Relaxed structures from a DFT study of B on C's site at the Si core of the 90° Shockley partial in SiC (F-43m)

They can include metastable forms and reference structures, such as a clean host or a free molecule. Learned potentials proposed many of the starting structures, and made any amorphous part.

The defect in the dipole's cell (BC287Si288, charge -1), relaxed in r2SCAN:
576
Lattice="15.0888 -15.1411 0.0158 16.9147 15.1411 -0.0209 0 0 12.3218" pbc="T T T"
C 8.441 -7.887 0.011
C 13.824 -7.882 0.008
C 19.141 -7.879 0.007
Si 15.609 -7.256 0.008
Si 20.908 -7.258 0.007
C 15.643 -5.365 0.015
C 20.926 -5.383 0.014
Si 22.698 -4.786 0.029
Si 12.073 -4.7 0.022
Si 17.43 -4.738 0.013
C 22.752 -2.9 0.03
C 27.844 -2.914 0.006
C 12.159 -2.801 0.047
C 17.536 -2.849 0.015
Si 14.005 -2.192 0.035
Si 19.333 -2.224 0.003
Si 16.066 0.322 0.023
C 16.272 2.21 0.016
C 27.272 2.159 0
C 11.064 2.34 0.018
Si 18.075 2.839 0.006
Si 12.815 2.894 0.023
C 18.151 4.729 0.007
C 23.55 4.678 0.026
C 12.865 4.764 0.02
Si 19.948 5.349 0.007
Si 25.353 5.33 0
Si 9.344 5.391 -0.003
Si 14.626 5.375 0.013
C 9.34 7.248 0.004
C 19.962 7.246 0.001
C 14.633 7.254 0.012
Si 11.103 7.855 0.027
Si 16.396 7.884 0.002
Si 21.752 7.881 0.002
C 16.355 9.771 -0.007
C 21.721 9.779 -0.013
Si 12.825 10.357 0.007
Si 18.118 10.402 -0.015
C 14.244 -0.308 0.057
Si 23.546 2.755 0.065
C 11.08 9.719 0.052
Si 24.522 -2.321 0.173
Si 10.842 0.499 0.199
C 25.058 -0.497 0.605
Si 8.685 0.517 1.133
C 26.593 -0.491 1.312
C 8.47 2.37 1.437
C 13.057 -12.935 1.538
Si 14.823 -12.298 1.538
C 14.743 -10.408 1.542
C 20.043 -10.393 1.53
Si 11.133 -9.8 1.547
Si 16.513 -9.777 1.542
C 11.128 -7.884 1.546
C 16.493 -7.888 1.547
C 21.777 -7.886 1.544
Si 12.928 -7.251 1.549
Si 18.265 -7.258 1.548
C 7.532 -5.319 1.539
Si 9.342 -4.642 1.52
C 20.148 -2.871 1.549
C 3.784 -2.845 1.529
C 9.348 -2.708 1.485
Si 5.559 -2.185 1.53
C 22.172 -0.383 1.495
C 5.23 -0.304 1.491
C 16.937 -0.322 1.539
Si 3.452 0.32 1.506
Si 18.759 0.307 1.508
Si 30.178 0.312 1.501
C 3.273 2.216 1.511
C 18.961 2.195 1.537
Si 26.273 2.728 1.548
Si 20.794 2.8 1.538
Si 5.015 2.865 1.503
Si 10.208 2.966 1.54
C 20.845 4.702 1.544
C 26.245 4.666 1.535
Si 6.706 5.392 1.513
Si 17.271 5.363 1.547
C 22.661 7.239 1.545
C 17.284 7.253 1.543
Si 19.062 7.879 1.539
C 19.023 9.771 1.528
Si 15.46 10.396 1.535
Si 20.8 10.406 1.525
C 15.367 12.281 1.518
Si 17.106 12.928 1.511
C 16.89 14.82 1.501
Si 23.546 -7.292 1.557
Si 7.54 -7.239 1.551
C 12.961 -5.351 1.557
C 18.292 -5.374 1.552
C 23.54 -5.442 1.565
Si 20.066 -4.757 1.554
Si 25.29 -4.835 1.63
Si 14.767 -4.729 1.557
C 14.873 -2.838 1.565
Si 21.922 -2.273 1.56
Si 26.965 -2.327 1.554
Si 16.69 -2.207 1.553
Si 11.267 -2.129 1.587
Si 13.43 0.338 1.625
C 13.638 2.225 1.57
Si 15.418 2.847 1.558
C 15.493 4.736 1.554
C 10.227 4.815 1.551
Si 22.653 5.322 1.565
Si 11.994 5.39 1.56
C 11.991 7.253 1.565
Si 13.748 7.877 1.553
C 13.712 9.754 1.551
C 25.262 -2.991 1.718
C 11.621 -0.261 1.724
C 24.386 2.107 1.656
Si 23.92 0.233 1.87
B 8.014 -0.237 2.815
Si 8.35 -2.137 3.022
C 29.28 -0.334 3.001
Si 21.34 0.267 3.024
Si 27.404 0.267 2.959
Si 6.139 0.368 2.986
C 5.894 2.257 3.03
Si 7.616 2.921 3.014
C 7.59 4.794 3.047
C 15.726 -12.93 3.074
Si 17.483 -12.298 3.071
C 12.053 -10.421 3.083
C 17.403 -10.41 3.078
Si 13.838 -9.782 3.082
Si 19.163 -9.777 3.075
C 8.439 -7.888 3.091
C 13.823 -7.887 3.086
C 19.136 -7.898 3.084
Si 15.609 -7.258 3.087
Si 20.898 -7.279 3.085
Si 10.231 -7.224 3.082
C 15.643 -5.367 3.093
C 20.903 -5.419 3.092
C 10.247 -5.297 3.072
Si 22.668 -4.845 3.099
Si 6.596 -4.704 3.081
Si 12.072 -4.7 3.095
Si 17.429 -4.738 3.091
C 22.674 -3.019 3.096
C 27.847 -2.899 3.102
C 6.52 -2.826 3.068
C 12.158 -2.809 3.112
C 17.532 -2.85 3.092
Si 2.861 -2.209 3.069
Si 14.014 -2.189 3.108
Si 19.322 -2.225 3.087
C 2.632 -0.318 3.056
C 14.308 -0.308 3.126
C 19.547 -0.337 3.065
Si 0.835 0.318 3.054
Si 16.106 0.322 3.095
C 16.289 2.211 3.091
C 21.66 2.154 3.1
C 27.247 2.165 3.06
C 11.044 2.335 3.104
Si 18.086 2.836 3.082
Si 29.038 2.821 3.053
Si 12.812 2.889 3.106
C 18.157 4.728 3.084
C 23.546 4.678 3.127
C 12.863 4.764 3.103
Si 19.951 5.347 3.084
Si 25.353 5.328 3.083
Si 9.346 5.409 3.085
Si 14.627 5.375 3.095
C 19.963 7.243 3.079
C 9.339 7.264 3.09
C 14.633 7.255 3.092
Si 11.108 7.855 3.111
Si 16.397 7.885 3.083
Si 21.752 7.878 3.08
C 11.09 9.707 3.135
C 16.356 9.771 3.076
C 21.721 9.774 3.066
Si 12.826 10.363 3.097
Si 18.119 10.403 3.067
C 18.019 12.291 3.053
Si 14.465 12.919 3.05
Si 23.534 2.756 3.186
Si 24.355 -2.346 3.271
Si 10.852 0.492 3.347
C 23.844 -0.513 3.734
C 22.304 -0.502 4.41
Si 8.705 0.538 4.45
C 26.733 -0.378 4.544
C 13.045 -12.937 4.613
Si 14.82 -12.302 4.613
C 14.74 -10.41 4.621
C 20.05 -10.392 4.611
Si 11.151 -9.777 4.624
Si 16.512 -9.779 4.618
C 11.138 -7.87 4.62
C 16.49 -7.891 4.626
C 21.781 -7.882 4.626
Si 18.262 -7.261 4.623
Si 23.547 -7.279 4.646
Si 7.542 -7.236 4.633
Si 12.934 -7.245 4.626
C 12.967 -5.351 4.63
C 18.286 -5.38 4.631
C 7.539 -5.314 4.623
Si 20.059 -4.769 4.63
Si 14.77 -4.728 4.634
Si 9.352 -4.641 4.614
C 20.133 -2.893 4.63
C 3.798 -2.84 4.611
C 14.881 -2.838 4.64
C 9.371 -2.701 4.599
Si 21.904 -2.329 4.618
Si 26.958 -2.269 4.631
Si 5.575 -2.181 4.594
Si 16.694 -2.204 4.634
C 5.299 -0.293 4.563
C 16.942 -0.318 4.635
Si 3.501 0.324 4.58
Si 18.743 0.313 4.613
Si 30.159 0.311 4.559
C 3.288 2.216 4.59
C 13.658 2.224 4.643
C 18.952 2.203 4.626
C 8.467 2.391 4.576
Si 15.434 2.85 4.635
Si 20.777 2.817 4.626
Si 26.342 2.809 4.634
Si 5.03 2.864 4.578
Si 10.209 2.973 4.637
C 15.501 4.739 4.633
C 20.84 4.715 4.63
C 26.281 4.712 4.618
C 10.232 4.823 4.632
Si 22.648 5.337 4.649
Si 6.712 5.393 4.593
Si 11.998 5.396 4.643
Si 17.278 5.365 4.627
C 22.661 7.25 4.627
C 11.994 7.258 4.649
C 17.289 7.255 4.623
Si 13.752 7.878 4.634
Si 19.067 7.882 4.619
C 13.717 9.751 4.631
C 19.029 9.775 4.609
Si 15.463 10.401 4.615
Si 20.808 10.41 4.603
C 15.369 12.29 4.597
Si 17.111 12.931 4.59
C 16.894 14.823 4.564
C 23.543 -5.424 4.652
Si 25.299 -4.822 4.69
C 25.276 -2.97 4.743
Si 11.308 -2.144 4.663
Si 13.501 0.326 4.685
C 24.56 2.142 4.741
C 11.734 -0.301 4.767
Si 24.989 0.261 4.953
C 7.904 -0.268 6.008
C 15.726 -12.928 6.149
Si 17.482 -12.295 6.143
Si 19.162 -9.758 6.145
C 10.264 -5.32 6.147
C 6.536 -2.8 6.148
Si 8.338 -2.124 6.1
C 2.662 -0.31 6.133
C 19.635 -0.339 6.114
C 29.363 -0.337 6.114
Si 0.84 0.32 6.13
Si 21.512 0.259 6.056
Si 27.57 0.266 6.076
Si 6.13 0.359 6.098
C 21.692 2.156 6.143
C 5.901 2.251 6.123
Si 29.05 2.832 6.145
Si 7.607 2.948 6.107
C 7.586 4.806 6.14
C 21.732 9.789 6.149
Si 18.127 10.411 6.149
C 18.032 12.301 6.135
Si 14.471 12.911 6.137
C 12.057 -10.412 6.165
C 17.405 -10.405 6.154
Si 13.841 -9.777 6.163
C 8.442 -7.884 6.174
C 13.824 -7.882 6.168
C 19.142 -7.879 6.16
Si 15.609 -7.255 6.167
Si 20.908 -7.256 6.165
Si 10.238 -7.232 6.16
C 15.642 -5.363 6.175
C 20.926 -5.381 6.173
Si 22.698 -4.784 6.191
Si 6.605 -4.692 6.16
Si 12.084 -4.712 6.172
Si 17.43 -4.736 6.172
C 22.75 -2.898 6.191
C 27.845 -2.911 6.168
C 12.191 -2.826 6.183
C 17.535 -2.845 6.175
Si 2.881 -2.2 6.151
Si 14.032 -2.19 6.184
Si 19.333 -2.221 6.163
C 14.339 -0.31 6.21
Si 16.114 0.324 6.181
C 16.291 2.214 6.177
C 27.272 2.16 6.161
C 11.091 2.363 6.171
Si 18.086 2.843 6.167
Si 23.546 2.756 6.227
Si 12.839 2.905 6.179
C 18.159 4.735 6.169
C 23.551 4.68 6.189
C 12.878 4.775 6.18
Si 25.353 5.332 6.163
Si 9.348 5.408 6.166
Si 14.636 5.383 6.174
Si 19.953 5.355 6.168
C 9.341 7.26 6.172
C 14.64 7.262 6.173
C 19.968 7.253 6.162
Si 11.106 7.862 6.19
Si 16.402 7.891 6.164
Si 21.757 7.888 6.163
C 11.081 9.725 6.215
C 16.363 9.778 6.156
Si 12.827 10.361 6.169
Si 24.521 -2.32 6.334
Si 10.942 0.506 6.3
C 25.056 -0.497 6.766
Si 8.845 0.511 7.38
C 26.591 -0.49 7.472
C 9.415 -2.734 7.621
C 8.465 2.328 7.637
Si 4.996 2.9 7.649
C 16.901 14.823 7.647
C 13.061 -12.933 7.695
Si 14.826 -12.296 7.693
C 14.744 -10.406 7.7
C 20.038 -10.368 7.68
Si 11.134 -9.799 7.707
Si 16.515 -9.776 7.697
C 11.129 -7.882 7.705
C 16.493 -7.887 7.705
C 21.775 -7.874 7.705
Si 18.265 -7.257 7.704
Si 23.545 -7.285 7.722
Si 7.545 -7.228 7.715
Si 12.93 -7.25 7.711
C 12.963 -5.35 7.719
C 18.291 -5.372 7.711
C 23.54 -5.438 7.729
C 7.55 -5.297 7.702
Si 20.064 -4.754 7.714
Si 9.368 -4.655 7.672
Si 14.768 -4.727 7.719
C 20.146 -2.868 7.711
C 3.829 -2.814 7.699
C 14.876 -2.835 7.73
Si 21.921 -2.271 7.722
Si 26.964 -2.325 7.715
Si 16.694 -2.204 7.717
Si 5.618 -2.139 7.7
Si 11.339 -2.144 7.707
C 22.17 -0.381 7.658
C 5.356 -0.253 7.697
C 16.95 -0.319 7.714
Si 3.506 0.339 7.677
Si 13.511 0.332 7.747
Si 18.766 0.31 7.676
Si 30.183 0.314 7.654
C 3.272 2.225 7.668
C 13.658 2.225 7.723
C 18.966 2.199 7.701
Si 26.273 2.73 7.709
Si 20.798 2.804 7.701
Si 15.431 2.851 7.718
Si 10.214 2.951 7.702
C 15.501 4.74 7.714
C 20.849 4.709 7.707
C 26.246 4.667 7.696
C 10.227 4.804 7.712
Si 22.656 5.33 7.727
Si 6.701 5.41 7.671
Si 11.994 5.386 7.717
Si 17.278 5.369 7.709
C 11.991 7.25 7.726
C 17.292 7.261 7.705
C 22.668 7.252 7.707
Si 13.749 7.877 7.714
Si 19.073 7.892 7.7
C 13.713 9.754 7.712
C 19.041 9.788 7.691
Si 15.462 10.398 7.696
Si 20.823 10.432 7.687
C 15.371 12.284 7.678
Si 17.112 12.931 7.67
Si 25.29 -4.832 7.792
C 11.77 -0.292 7.783
C 24.386 2.108 7.818
C 25.261 -2.989 7.879
Si 23.92 0.233 8.033
C 9.116 -0.278 9.075
Si 27.405 0.267 9.117
C 15.721 -12.927 9.232
Si 17.474 -12.29 9.23
C 12.054 -10.419 9.243
C 17.4 -10.405 9.237
Si 13.839 -9.78 9.242
Si 19.156 -9.765 9.233
C 13.823 -7.884 9.249
C 19.133 -7.891 9.244
Si 15.609 -7.256 9.249
Si 20.895 -7.27 9.245
Si 10.236 -7.226 9.245
C 10.254 -5.301 9.237
Si 6.652 -4.634 9.245
C 6.645 -2.668 9.234
Si 2.867 -2.198 9.227
Si 8.606 -2.1 9.189
C 2.624 -0.308 9.199
C 19.547 -0.336 9.235
C 29.281 -0.334 9.155
Si 0.828 0.321 9.202
Si 21.34 0.269 9.19
C 11.024 2.242 9.242
C 27.248 2.165 9.22
C 5.825 2.36 9.203
Si 18.087 2.84 9.246
Si 29.039 2.822 9.212
Si 7.582 2.958 9.171
C 18.161 4.734 9.246
C 7.581 4.812 9.205
Si 25.354 5.33 9.244
Si 9.345 5.402 9.245
Si 19.958 5.357 9.246
C 19.977 7.263 9.24
Si 16.396 7.883 9.244
Si 21.772 7.905 9.242
C 16.358 9.771 9.236
C 21.761 9.827 9.229
Si 18.123 10.406 9.228
C 18.023 12.295 9.212
Si 14.464 12.918 9.209
C 8.442 -7.884 9.253
C 15.642 -5.365 9.257
C 20.901 -5.413 9.253
Si 22.667 -4.842 9.261
Si 12.076 -4.697 9.26
Si 17.429 -4.738 9.254
C 22.674 -3.016 9.257
C 27.847 -2.9 9.261
C 12.159 -2.799 9.282
C 17.53 -2.85 9.259
Si 14.016 -2.186 9.274
Si 19.321 -2.225 9.251
C 14.294 -0.303 9.308
Si 10.877 0.349 9.289
Si 16.101 0.323 9.27
Si 6.017 0.506 9.309
C 16.288 2.212 9.257
C 21.661 2.156 9.263
Si 23.535 2.758 9.347
Si 12.794 2.857 9.256
C 12.85 4.739 9.258
C 23.548 4.681 9.288
Si 14.62 5.364 9.253
C 14.629 7.247 9.252
C 9.339 7.258 9.252
Si 11.107 7.85 9.271
C 11.089 9.704 9.295
Si 12.825 10.361 9.257
Si 24.355 -2.345 9.432
C 23.845 -0.512 9.896
Si 8.092 0.521 10.374
C 22.306 -0.502 10.573
C 26.736 -0.378 10.703
Si 30.153 0.31 10.715
C 8.437 2.329 10.699
Si 17.104 12.93 10.747
C 16.881 14.823 10.715
C 13.042 -12.937 10.773
Si 14.815 -12.301 10.774
C 14.739 -10.41 10.782
C 20.032 -10.366 10.783
Si 11.152 -9.777 10.787
Si 16.51 -9.778 10.781
C 11.139 -7.869 10.785
C 16.49 -7.891 10.788
C 21.776 -7.873 10.785
Si 18.262 -7.262 10.787
Si 23.546 -7.28 10.806
Si 7.543 -7.232 10.793
Si 12.933 -7.241 10.791
C 18.287 -5.381 10.794
C 23.543 -5.425 10.812
C 7.545 -5.304 10.786
C 12.963 -5.342 10.8
Si 20.059 -4.769 10.793
Si 25.299 -4.824 10.85
Si 9.358 -4.657 10.79
Si 14.768 -4.726 10.8
C 20.134 -2.894 10.792
C 3.799 -2.836 10.765
C 14.871 -2.836 10.813
C 9.393 -2.734 10.791
Si 21.905 -2.328 10.78
Si 26.959 -2.27 10.791
Si 16.687 -2.206 10.802
Si 5.569 -2.145 10.761
Si 11.28 -2.144 10.84
C 5.147 -0.284 10.762
C 16.924 -0.319 10.81
Si 3.41 0.33 10.762
Si 13.415 0.341 10.845
Si 18.734 0.313 10.781
C 3.256 2.226 10.76
C 13.634 2.223 10.805
C 18.948 2.202 10.79
Si 15.418 2.845 10.795
Si 20.775 2.817 10.788
Si 26.344 2.808 10.794
Si 4.984 2.904 10.76
Si 10.192 2.899 10.776
C 15.493 4.734 10.793
C 20.84 4.717 10.79
C 26.282 4.711 10.778
C 10.217 4.769 10.782
Si 22.648 5.339 10.809
Si 6.699 5.407 10.754
Si 11.983 5.371 10.8
Si 17.273 5.363 10.787
C 11.986 7.238 10.807
C 17.287 7.253 10.783
C 22.663 7.255 10.787
Si 13.745 7.867 10.794
Si 19.067 7.884 10.78
C 13.713 9.743 10.79
C 19.032 9.776 10.768
Si 15.458 10.396 10.774
Si 20.811 10.419 10.765
C 15.364 12.285 10.755
C 25.277 -2.971 10.903
C 11.562 -0.262 10.908
C 24.561 2.142 10.901
Si 24.991 0.261 11.114
C 7.783 -0.276 12.028
Si 21.512 0.258 12.216
Si 27.571 0.265 12.237
C 15.712 -12.929 12.316
Si 17.468 -12.292 12.317
C 12.057 -10.413 12.327
C 17.4 -10.403 12.322
Si 13.841 -9.778 12.326
Si 19.157 -9.758 12.323
Si 10.236 -7.233 12.327
C 10.258 -5.32 12.323
Si 6.593 -4.701 12.324
C 6.508 -2.813 12.307
Si 2.856 -2.205 12.308
Si 8.296 -2.115 12.255
C 2.584 -0.318 12.3
C 19.634 -0.341 12.274
C 29.363 -0.338 12.275
Si 0.8 0.317 12.295
Si 6.018 0.339 12.267
C 5.88 2.245 12.275
C 21.691 2.155 12.303
Si 29.049 2.831 12.307
Si 7.593 2.946 12.251
C 7.576 4.803 12.282
C 18.015 12.29 12.29
Si 14.47 12.909 12.297
